Calculated properties

diamond cubic Si [Fd-3m], interstitial Re, charge -1, spin 1, about Td symmetry, nucleus: Si with 4 Si at 2.35 to 2.36 Å, 8.17 Å from the atom with the most spin, mean of 12 alike by DFT-HSE06 (remark: sensitive to the k-mesh; the isotropic part lacks core polarization) → ²⁹Si principal hyperfine coupling constant (smallest in magnitude) -3.24 MHz, ²⁹Si principal hyperfine coupling constant (intermediate in magnitude) -3.31 MHz, silicon-29 hyperfine interaction along the principal axis of strongest coupling -3.93 MHz